Simulation summary

the aqueous cleavage of the Si-Si bond of SiH(OSiH3)(SiH3)-SiH3 (a cluster model of silicon's native oxide) by F⁻ with NH4⁺, 3 further explicit waters, etchant at 1 mol/L, its parts already together, associative path by LC-ωPBE-D3(BJ)/SMD//B3LYP-D4 (remark: this method missed its lab check) -> largest free energy barrier at 25 °C measured from the reactants or any preceding minimum 91.1 kJ mol⁻¹, log10 of the Eyring rate constant per bond (s⁻¹) at 25 °C and 1 M preassociated etchant -3.2
slab model of the antipolar orthorhombic Pbca ZrO2 (011) surface (free-standing, 3 cation layers), hkl relative to a 10.1 Å × 5.3 Å × 5.1 Å cell, unpassivated by PBEsol on r2SCAN+rVV10 geometries (remark: not checked against measurements; the film left that phase as it relaxed, and what it became depends on the search) -> surface excess energy per unit area relative to the parent crystal, averaged over both sides 1.226 J/m2, energy with respect to the bulk monoclinic (P21/c) phase 980.9 meV per cation
amorphous In-Ga mixed oxide with a molar In-to-Ga ratio of 2:1, O atom (bonded to 2 In and 1 Ga; 3.94 Å from the defect) at an O vacancy holding one H (charge +1; as H on metal; the missing O was bonded to 4 In; nearest metals In at 2.1 Å, In at 2.1 Å, In at 2.4 Å, In at 2.5 Å and Ga at 3.4 Å) by DFT (r2SCAN) (remark: not checked against measurements; a learned potential made the glass; without the cell's charged background, about 0.2 eV higher per unit of positive charge; with the core hole its sign may differ) -> initial-state ΔBE(O 1s) vs. the O mean in the defect-free film -0.18 eV, ΔEB(O 1s, initial state) with respect to the same site in the defect-free cell 0.12 eV
C (space group No. 227), substitutional Ga impurity, charge 0, spin 1/2, about C3v symmetry, nucleus: C with 4 C at 1.49 to 1.56 Å, 1.49 Å from the atom with the most spin, mean of 3 alike by DD-PBE0 on HSE06 geometries -> isotropic ¹³C hyperfine coupling constant -10.6 MHz, ¹³C anisotropic hyperfine parameter b (A∥ = a + 2b) 2.93 MHz, Voronoi spin population of the atom 0.013 electrons
dissociation of adsorbed CCCH2O into adsorbed CH2CC and O on Ir(100) by r2SCAN+rVV10//rev-vdW-DF2 (remark: not checked against measurements) -> ΔE of reaction with adsorbates at infinite separation -0.57 eV
Cl-covered Ge(001)-2×1, neutral Pb atom on Ge's site, 1.28 nm² cell by rev-vdW-DF2//r2SCAN+rVV10 (remark: r2SCAN+rVV10 missed its lab check) -> ΔE_seg (L9 → L1, surface layer), <0 favourable -0.23 eV, segregation energy from layer 9 to layer 2, negative if favorable -0.16 eV, ΔE(9→3) between dimer rows, negative when favorable -0.19 eV, E_seg(9→3), site below a dimer row, negative = favourable -0.01 eV, ΔE(9→4) between dimer rows, negative when favorable -0.15 eV, ΔE_seg (L9 → L4, sub-dimer-row site), <0 favourable 0.09 eV
monoclinic (P21/c) Hf0.5Zr0.5O2 with La on 12.5% of the cation sites and F on 6.25% of the anion sites, stress-free, one quasi-random Hf14Zr14La4O60F4 cell by DFT (r2SCAN) (remark: not checked against measurements) -> mean optical dielectric constant 4.51
α-Al2O3 (space group No. 167), substitutional Pt impurity at the Al site, M_tot = 1 μ_B at q = -4, M_tot = 0 μ_B at q = -5 by DFT (r2SCAN) (remark: it has rearranged away from the named sites; one charge is never the lowest (negative U); the same atoms are lower as another defect; an unsure charge correction; one vibration describes it poorly; such barriers missed their lab check, and real ones can be far lower) -> classical electron capture barrier at charge -4 from the configuration coordinate diagram 0.42 eV, Marcus-theory energy barrier to electron capture, initial charge -4 0.09 eV, hole capture barrier from Marcus theory (initial charge state -5) 1.90 eV